Computed values

r2SCAN+rVV10 predicts that a film of cubic ZrB12(100) on rhombohedral SbI3(0001) (remark: this method failed a lab check: work of separation) has a work of separation of 0.565 J/m².
r2SCAN+rVV10 gives a film of tetragonal HfO2(001) on cubic GaAs(100) a work of separation of 0.512 J/m², a shortest distance across of 1.98 Å and an interface dipole of -0.424 eV.
r2SCAN+rVV10 predicts that a film of TiSi2(001) [Fddd] on orthorhombic BaGeO3(001), coincidence cell 2 (remark: this method failed a lab check: work of separation) has a work of separation of 0.765 J/m².
r2SCAN+rVV10 predicts that a film of tetragonal K2HgO2(001) on cubic Ge(110), coincidence cell 2 has a work of separation of 0.237 J/m², a shortest distance across of 3.34 Å and an interface dipole of -1.72 eV.